Computed values

crystal & system & functional & remark & optical dielectric constant along the a axis & ε∞ (E ∥ b) & ε∞ along c \\
\hline
SrHfO3 (perovskite, 8 f.u. cell, 1 Mg in place of Sr) & stress-free, space group Pm, pseudocubic axes a ≤ b ≤ c & PBEsol on r²SCAN+rVV10 geometries & this method missed its lab check & 4.42 & 4.37 & 4.38 \\
rutile TiO2 with 4 Ti replaced by Hf in a supercell of 8 formula units & one SQS supercell relaxed to zero stress, Cm symmetry, parent rutile axes, a ≤ b & DFT (LDA) & the same calculation in PBEsol on the r2SCAN+rVV10 structure missed its lab check & 5.73 & 5.73 & 6.65 \\
(111)-oriented SrTiO3/SrZrO3 perovskite superlattice & stress-free P21/c phase, 1/3 cation-plane repeat, referred to the pseudocubic cell with a ≤ b ≤ c & DFT (LDA) & the same calculation in PBEsol on the r2SCAN+rVV10 structure missed its lab check & 5.00 & 5.01 & 5.01 \\
anatase TiO2 with 1 Al for Ti and 1 Cl for O in 8 formula units & lowest arrangement found, stress-free, space group P1, the ideal anatase cell's axes a ≤ b & DFT (LDA) & the same calculation in PBEsol on the r2SCAN+rVV10 structure missed its lab check & 6.43 & 6.16 & 5.94 \\
Ruddlesden-Popper Ba3Zr2O7 & (001) film at 0% biaxial strain, space group Cmcm, the ideal Ruddlesden-Popper cell's axes a ≤ b & DFT (LDA) & the same calculation in PBEsol on the r2SCAN+rVV10 structure missed its lab check; functionals give different space groups & 4.67 & 4.67 & 4.73 \\
Be-alloyed rock-salt MgO containing 8 Be in place of Mg per 16 formula units & lowest-energy config. found, stress = 0, SG P1, pseudocubic a ≤ b ≤ c & PBEsol on r²SCAN+rVV10 geometries & this method missed its lab check; the rock-salt cell is probably only metastable; the rock-salt cell is far from its ideal form & 3.06 & 3.03 & 3.05 \\
rutile TiO2 with 1 Mg_Ti and 1 V_O per 8-f.u. cell & most stable configuration found, (001)-oriented film, -2% in-plane biaxial strain, Cm symmetry, axes of the ideal rutile cell, a ≤ b & DFT-PBEsol & the same calculation in PBEsol on the r2SCAN+rVV10 structure missed its lab check & 6.18 & 6.18 & 6.85 \\
a (110) superlattice of perovskite SrTiO3 and SrHfO3 & 1 and 1 cation planes in turn, stress-free, space group P21, pseudocubic axes a ≤ b & PBEsol on r²SCAN+rVV10 geometries & this method missed its lab check & 5.07 & 5.09 & 4.78 \\
rutile TiO2 with 1 Ti replaced by Te in a supercell of 8 formula units & stress-free, space group Cm, the ideal rutile cell's axes a ≤ b & PBEsol on r²SCAN+rVV10 geometries & this method missed its lab check & 7.77 & 7.77 & 10.16 \\
rutile-structured TiO2 & (001) layer strained 50% of the way to a lattice match with MoO2, symmetry I-4, ideal rutile parent-cell axes, a ≤ b & PBEsol on r²SCAN+rVV10 geometries & this method missed its lab check & 6.62 & 6.62 & 8.51 \\
Ruddlesden-Popper Sr3Ti2O7 with 2 Sn for Ti in 2 formula units & lowest arrangement found, stress-free, space group P21/m, the ideal Ruddlesden-Popper cell's axes a ≤ b & PBEsol on r²SCAN+rVV10 geometries & this method missed its lab check & 4.61 & 4.61 & 4.55 \\
SrTiO3 (perovskite, 8 f.u. cell, 4 Ca in place of Sr) & one quasi-random cell, (001) film clamped to the lattice of SrRuO3, space group Pm, pseudocubic axes a ≤ b & PBEsol on r²SCAN+rVV10 geometries & this method missed its lab check; for one orientation of the dopants & 5.51 & 5.88 & 6.04 \\
RP-type layered perovskite Ca3Ti2O7 & (001) film at -2% biaxial strain, space group Cmc21, the ideal Ruddlesden-Popper cell's axes a ≤ b & PBEsol on r²SCAN+rVV10 geometries & this method missed its lab check & 5.62 & 5.62 & 5.27 \\
SrTiO3 (perovskite, 4 f.u. cell, 1 Hf in place of Ti) & film orientation: (110), biaxial strain: 0%, SG: P1, axes: pseudocubic, a ≤ b & DFT-PBEsol & the same calculation in PBEsol on the r2SCAN+rVV10 structure missed its lab check; for one orientation of the dopants & 5.52 & 5.53 & 5.48 \\
rutile TiO2 with 2 Al_Ti and 1 V_O per 16-f.u. cell & epitaxial (110) film at 50% of the coherent strain on MoO2, lowest in energy of the configurations tested, space group Cm, referred to ideal rutile axes, a ≤ b & PBEsol on r²SCAN+rVV10 geometries & this method missed its lab check; the rutile cell can't hold a distortion that may lower it; for one orientation of the dopants & 6.03 & 6.03 & 7.58 \\
perovskite modification of GdScO3 & (001) layer biaxially strained by -3%, P21/m space group, pseudocubic a axis no longer than b & DFT-PBEsol & the same calculation in PBEsol on the r2SCAN+rVV10 structure missed its lab check & 4.97 & 4.68 & 4.96 \\
SrTiO3 (perovskite, 4 f.u. cell, 1 C in place of Ti) & stress-free, space group P1, pseudocubic axes a ≤ b ≤ c & DFT-PBEsol & the same calculation in PBEsol on the r2SCAN+rVV10 structure missed its lab check & 4.62 & 4.72 & 4.79 \\
anatase cell of 16 TiO2 units with 2 Ga and 1 W occupying Ti positions & most stable configuration found, cell and ions fully relaxed, P-4m2 symmetry, ideal anatase axes (a ≤ b) & DFT-PBEsol & the same calculation in PBEsol on the r2SCAN+rVV10 structure missed its lab check & 6.40 & 6.40 & 5.93 \\
RP-type layered perovskite Ca2TiO4 & stress-free, space group Pbca, the ideal Ruddlesden-Popper cell's axes a ≤ b & DFT-PBEsol & the same calculation in PBEsol on the r2SCAN+rVV10 structure missed its lab check & 5.13 & 5.13 & 4.80 \\
perovskite modification of CaTiO3 & (001) film at +3% biaxial strain, space group Pmn21, pseudocubic axes a ≤ b & DFT-PBEsol & the same calculation in PBEsol on the r2SCAN+rVV10 structure missed its lab check & 5.51 & 5.51 & 5.93 \\
anatase TiO2 supercell of 16 formula units with 1 Ti replaced by Sc and 1 H added interstitially & most stable configuration found, fully relaxed, Pm symmetry, ideal anatase axes, a ≤ b & DFT-PBEsol & the same calculation in PBEsol on the r2SCAN+rVV10 structure missed its lab check & 6.65 & 6.45 & 6.03 \\
SrO (halite structure) & stress-free, space group Fm-3m, pseudocubic axes a ≤ b ≤ c & PBEsol on r²SCAN+rVV10 geometries & this method missed its lab check & 3.86 & 3.86 & 3.86 \\
perovskite modification of KNbO3 & biaxially strained (001) film, ε = +2%, Amm2 structure, pseudocubic axes apc ≤ bpc & DFT (LDA) & the same calculation in PBEsol on the r2SCAN+rVV10 structure missed its lab check & 5.21 & 5.21 & 5.85 \\
anatase TiO2 with 1 Be for Ti and 2 Ta for Ti in 16 formula units & lowest arrangement found, stress-free, space group P1, the ideal anatase cell's axes a ≤ b & PBEsol on r²SCAN+rVV10 geometries & this method missed its lab check & 6.44 & 6.38 & 5.89 \\
Be-alloyed rock-salt MgO containing 4 Be in place of Mg per 16 formula units & one quasirandom arrangement, vanishing stress tensor, sp. gr. P1, pseudocubic directions labeled so that a ≤ b ≤ c & DFT (LDA) & the same calculation in PBEsol on the r2SCAN+rVV10 structure missed its lab check & 3.14 & 3.15 & 3.14 \\
anatase cell of 8 TiO2 units with 1 Sc and 1 V occupying Ti positions & most stable configuration found, cell and ions fully relaxed, P-42m symmetry, ideal anatase axes (a ≤ b) & PBEsol on r²SCAN+rVV10 geometries & this method missed its lab check & 6.90 & 6.90 & 6.43 \\
perovskite modification of SrZrO3 & (001) layer biaxially strained by -2%, P21/m space group, pseudocubic a axis no longer than b & DFT (LDA) & the same calculation in PBEsol on the r2SCAN+rVV10 structure missed its lab check & 4.67 & 4.64 & 4.70 \\
anatase-phase TiO2 & C2/c film, (112) orientation, biaxial strain of -3%, a ≤ b along the ideal anatase axes & DFT-PBEsol & the same calculation in PBEsol on the r2SCAN+rVV10 structure missed its lab check & 6.88 & 6.88 & 6.27 \\
perovskite-type CaTiO3 with 1 Ca on the Ti sublattice and 1 vacancy on the O sublattice per 8 formula units & lowest-energy config. found, stress = 0, SG P1, pseudocubic a ≤ b ≤ c & PBEsol on r²SCAN+rVV10 geometries & this method missed its lab check & 5.50 & 5.33 & 5.42 \\
perovskite SrTiO3 with 1 Mg for Ti and 2 La for Sr in 4 formula units & lowest arrangement found, stress-free, space group P1, pseudocubic axes a ≤ b ≤ c & DFT-PBEsol & the same calculation in PBEsol on the r2SCAN+rVV10 structure missed its lab check & 5.63 & 5.49 & 5.52 \\
superlattice of alternating rutile TiO2 and GeO2 layers in the (101) orientation & fully relaxed P21/c cell, 2/1 cation-plane repeat, ideal rutile coordinate system & DFT-PBEsol & the same calculation in PBEsol on the r2SCAN+rVV10 structure missed its lab check & 5.85 & 6.04 & 6.99 \\
rutile cell of 8 TiO2 formula units with substitution of 1 Ga for Ti and 1 Cl for O & lowest-energy arrangement identified, zero stress, space group Cm (No. 8), axes of the ideal rutile cell with a ≤ b & PBEsol on r²SCAN+rVV10 geometries & this method missed its lab check & 6.30 & 6.30 & 7.46 \\